{"compound": "wurtzite gallium(III) nitride", "system": "complex of Be on the Ga site and Zn on the Ga site (BeGa–ZnGa), spin state with total moment 1 μB for defect charge +1 and 0 μB for defect charge 0", "method": "DFT-HSE06", "remark": "one charge is never the lowest (negative U); such values missed their lab check", "ħΩ (charge +1, +1/0 configuration coordinate) [meV]": 50, "ΔE_rel at q = 0, initial geometry q = +1 [eV]": 1.11, "Huang–Rhys factor S for relaxation in charge state 0 from the geometry of charge state +1": 24, "ħΩ (charge 0, +1/0 configuration coordinate) [meV]": 44, "PL band width W(0 K) for electron capture by the +1 state [eV]": 0.56}
{"compound": "monoclinic hafnium dioxide", "space_group": "P2₁/c, No. 14", "system": "complex of In on the Hf site and Lu on the Hf site (InHf–LuHf), overall spin moment 1 μB when the defect charge is -1, 0 μB when it is -2, metastable arrangement when it is -2", "method": "DFT-HSE06", "remark": "one charge is never the lowest (negative U); the pair isn't bound at some charges; such values missed their lab check", "ħΩ (charge -1, -1/-2 configuration coordinate) [meV]": 26, "ΔE_rel at q = -2, initial geometry q = -1 [eV]": 1.26, "Huang–Rhys factor S for relaxation in charge state -2 from the geometry of charge state -1": 38, "ħΩ (charge -2, -1/-2 configuration coordinate) [meV]": 28, "PL band width W(0 K) for electron capture by the -1 state [eV]": 0.53}
{"compound": "zinc-blende GaAs", "space_group": "F-43m", "system": "Be on Ga's site next to a vacancy of Ga, net spin 3 μB at charge -1 and 2 μB at charge -2, in a metastable form at charge -1", "method": "DFT-r2SCAN", "remark": "the spin is unsure; the pair isn't bound at some charges; such values missed their lab check", "ħΩ (charge -1, -1/-2 configuration coordinate) [meV]": 11, "ΔE_rel at q = -2, initial geometry q = -1 [eV]": 0.15, "Huang–Rhys factor S for relaxation in charge state -2 from the geometry of charge state -1": 10, "ħΩ (charge -2, -1/-2 configuration coordinate) [meV]": 14, "PL band width W(0 K) for electron capture by the -1 state [eV]": 0.13}
{"compound": "α-Al2O3", "space_group": "R-3c", "system": "N on O's site, net spin 0 μB at charge +3 and 1 μB at charge +2", "method": "DFT-r2SCAN", "remark": "it has rearranged away from the named sites; one charge would lose its carrier to a band; such values missed their lab check", "ħΩ (charge +3, +3/+2 configuration coordinate) [meV]": 75, "ΔE_rel at q = +2, initial geometry q = +3 [eV]": 4.95, "Huang–Rhys factor S for relaxation in charge state +2 from the geometry of charge state +3": 96, "ħΩ (charge +2, +3/+2 configuration coordinate) [meV]": 49, "PL band width W(0 K) for electron capture by the +3 state [eV]": 1.30}
{"compound": "bixbyite indium sesquioxide", "space_group": "Ia-3, No. 206", "system": "Zn on the In site (ZnIn), In site with 6 O ligands, mean bond length 2.19 Å, net spin moment 2 μB when the charge is +1 and 1 μB when it is 0", "method": "DFT-r2SCAN", "remark": "the same atoms are lower as another defect; such values missed their lab check", "ħΩ (charge +1, +1/0 configuration coordinate) [meV]": 28, "ΔE_rel at q = 0, initial geometry q = +1 [eV]": 0.37, "Huang–Rhys factor S for relaxation in charge state 0 from the geometry of charge state +1": 7.5, "ħΩ (charge 0, +1/0 configuration coordinate) [meV]": 34, "PL band width W(0 K) for electron capture by the +1 state [eV]": 0.35}
{"compound": "zinc-blende GaP", "space_group": "F-43m", "system": "Ge on P's site, net spin 1 μB at charge 0 and 0 μB at charge -1", "method": "DFT-HSE06", "remark": "such values missed their lab check", "ħΩ (charge 0, 0/-1 configuration coordinate) [meV]": 19, "ΔE_rel at q = -1, initial geometry q = 0 [eV]": 0.22, "Huang–Rhys factor S for relaxation in charge state -1 from the geometry of charge state 0": 8.1, "ħΩ (charge -1, 0/-1 configuration coordinate) [meV]": 25, "PL band width W(0 K) for electron capture by the 0 state [eV]": 0.20}
{"compound": "HfZrO4", "space_group": "Pc", "system": "Sr on Hf's site, net spin 1 μB at charge +1 and 0 μB at charge 0", "method": "DFT-r2SCAN", "remark": "the same atoms are lower as another defect; such values missed their lab check", "ħΩ (charge +1, +1/0 configuration coordinate) [meV]": 28, "ΔE_rel at q = 0, initial geometry q = +1 [eV]": 1.24, "Huang–Rhys factor S for relaxation in charge state 0 from the geometry of charge state +1": 33, "ħΩ (charge 0, +1/0 configuration coordinate) [meV]": 32, "PL band width W(0 K) for electron capture by the +1 state [eV]": 0.59}
{"compound": "monoclinic zirconium oxide", "space_group": "P2₁/c, No. 14", "system": "Fe on the Zr site (FeZr), spin state with total moment 5 μB for defect charge +1 and 4 μB for defect charge 0", "method": "DD-r2SCAN", "remark": "the spin is unsure; a lower electronic state was found; such values missed their lab check", "ħΩ (charge +1, +1/0 configuration coordinate) [meV]": 33, "ΔE_rel at q = 0, initial geometry q = +1 [eV]": 1.36, "Huang–Rhys factor S for relaxation in charge state 0 from the geometry of charge state +1": 34, "ħΩ (charge 0, +1/0 configuration coordinate) [meV]": 35, "PL band width W(0 K) for electron capture by the +1 state [eV]": 0.56}
{"compound": "cubic yttrium(III) oxide", "system": "Cu on the Y site (CuY), Y site surrounded by 6 O atoms averaging 2.28 Å away, m_tot(q = +1) = 1 μB, m_tot(q = 0) = 2 μB, q = 0 not in its ground-state configuration", "method": "DFT-r2SCAN", "remark": "a lower electronic state was found; one vibration describes it poorly; such values missed their lab check", "ħΩ (charge +1, +1/0 configuration coordinate) [meV]": 20, "Huang–Rhys factor S for relaxation in charge state 0 from the geometry of charge state +1": 53, "ħΩ (charge 0, +1/0 configuration coordinate) [meV]": 22, "PL band width W(0 K) for electron capture by the +1 state [eV]": 0.43}
{"compound": "monoclinic InGaZnO₄ (IGZO)", "space_group": "P2/m, No. 10", "system": "complex of F on the O site and Li on the Zn site (FO–LiZn), ordered cation arrangement, at the O site with 3 In and 1 Zn nearest neighbours, mean distance 2.12 Å, net magnetization 1 μB in charge state +1 and 0 μB in charge state 0, metastable structure in charge state +1", "method": "DFT-HSE06", "remark": "such values missed their lab check", "ħΩ (charge +1, +1/0 configuration coordinate) [meV]": 28, "ΔE_rel at q = 0, initial geometry q = +1 [eV]": 1.19, "Huang–Rhys factor S for relaxation in charge state 0 from the geometry of charge state +1": 31, "ħΩ (charge 0, +1/0 configuration coordinate) [meV]": 34, "PL band width W(0 K) for electron capture by the +1 state [eV]": 0.54}
{"compound": "hexagonal La2O3", "space_group": "P-3m1", "system": "Ni on La's site, net spin 5 μB at charge +2 and 4 μB at charge +1", "method": "DFT-HSE06", "remark": "the same atoms are lower as another defect; the spin is unsure; one vibration describes it poorly; such values missed their lab check", "ħΩ (charge +2, +2/+1 configuration coordinate) [meV]": 15, "Huang–Rhys factor S for relaxation in charge state +1 from the geometry of charge state +2": 54, "ħΩ (charge +1, +2/+1 configuration coordinate) [meV]": 19}
{"compound": "alpha-quartz SiO2", "space_group": "P3221", "system": "Al on Si's site next to Zr on Si's site, net spin 2 μB at charge +1 and 1 μB at charge 0, in a metastable form at charge +1", "method": "HISS", "remark": "the same atoms are lower as another defect; such values missed their lab check", "ħΩ (charge +1, +1/0 configuration coordinate) [meV]": 27, "ΔE_rel at q = 0, initial geometry q = +1 [eV]": 1.48, "Huang–Rhys factor S for relaxation in charge state 0 from the geometry of charge state +1": 43, "ħΩ (charge 0, +1/0 configuration coordinate) [meV]": 28, "PL band width W(0 K) for electron capture by the +1 state [eV]": 0.60}
{"compound": "B4 zinc(II) oxide", "system": "complex of N on the O site and a Zn vacancy (NO–VZn), spin state with total moment 1 μB for defect charge +2 and 2 μB for defect charge +1", "method": "DFT-r2SCAN", "remark": "one charge is never the lowest (negative U); the same atoms are lower as another defect; it has rearranged away from the named sites; one vibration describes it poorly; such values missed their lab check", "ħΩ (charge +2, +2/+1 configuration coordinate) [meV]": 55, "ħΩ (charge +1, +2/+1 configuration coordinate) [meV]": 25}
{"compound": "alpha-quartz germanium oxide", "space_group": "P3₁21, No. 152", "system": "Y on the Ge site (YGe), spin state with total moment 2 μB for defect charge +1 and 1 μB for defect charge 0", "method": "DFT-r2SCAN", "remark": "it has rearranged away from the named sites; the same atoms are lower as another defect; the spin is unsure; such values missed their lab check", "ħΩ (charge +1, +1/0 configuration coordinate) [meV]": 17, "ΔE_rel at q = 0, initial geometry q = +1 [eV]": 1.26, "Huang–Rhys factor S for relaxation in charge state 0 from the geometry of charge state +1": 75, "ħΩ (charge 0, +1/0 configuration coordinate) [meV]": 13}
{"compound": "rutile TiO2", "space_group": "P42/mnm", "system": "Cu on Ti's site, net spin 3 μB at charge 0 and 2 μB at charge -1", "method": "HISS", "remark": "the same atoms are lower as another defect; depends on the cell's size; such values missed their lab check", "ħΩ (charge 0, 0/-1 configuration coordinate) [meV]": 34, "ΔE_rel at q = -1, initial geometry q = 0 [eV]": 1.21, "Huang–Rhys factor S for relaxation in charge state -1 from the geometry of charge state 0": 31, "ħΩ (charge -1, 0/-1 configuration coordinate) [meV]": 34, "PL band width W(0 K) for electron capture by the 0 state [eV]": 0.49}
{"compound": "tetragonal SrTiO3", "space_group": "I4/mcm", "system": "Co on Ti's site, net spin 3 μB at charge 0 and 4 μB at charge -1, in a metastable form at charge 0", "method": "DD-r2SCAN", "remark": "depends on the cell's size; may include a distortion of the host itself; such values missed their lab check", "ħΩ (charge 0, 0/-1 configuration coordinate) [meV]": 36, "ΔE_rel at q = -1, initial geometry q = 0 [eV]": 1.31, "Huang–Rhys factor S for relaxation in charge state -1 from the geometry of charge state 0": 31, "ħΩ (charge -1, 0/-1 configuration coordinate) [meV]": 36, "PL band width W(0 K) for electron capture by the 0 state [eV]": 0.57}
{"compound": "rhombohedral perovskite lanthanum aluminum oxide", "system": "Sr on the La site (SrLa), spin state with total moment 2 μB for defect charge +1 and 1 μB for defect charge 0", "method": "HISS", "remark": "such values missed their lab check", "ħΩ (charge +1, +1/0 configuration coordinate) [meV]": 28, "ΔE_rel at q = 0, initial geometry q = +1 [eV]": 1.30, "Huang–Rhys factor S for relaxation in charge state 0 from the geometry of charge state +1": 36, "ħΩ (charge 0, +1/0 configuration coordinate) [meV]": 31, "PL band width W(0 K) for electron capture by the +1 state [eV]": 0.56}
{"compound": "cubic zinc(II) sulfide", "system": "Zn vacancy (VZn), spin state with total moment 1 μB for defect charge +1 and 0 μB for defect charge 0", "method": "DFT-r2SCAN", "remark": "the spin is unsure; one charge would lose its carrier to a band; such values missed their lab check", "ħΩ (charge +1, +1/0 configuration coordinate) [meV]": 13, "ΔE_rel at q = 0, initial geometry q = +1 [eV]": 0.16, "Huang–Rhys factor S for relaxation in charge state 0 from the geometry of charge state +1": 6.5, "ħΩ (charge 0, +1/0 configuration coordinate) [meV]": 18, "PL band width W(0 K) for electron capture by the +1 state [eV]": 0.17}